First-principles data

With GGA-PBEsol, we obtain for SiTeO4 [Cmmm] (in the GeTeO4 lattice) an average nearest-neighbor distance of 1.919 angstrom and an average nearest-neighbor distance at the 6-coordinate Si site of 1.894 angstrom.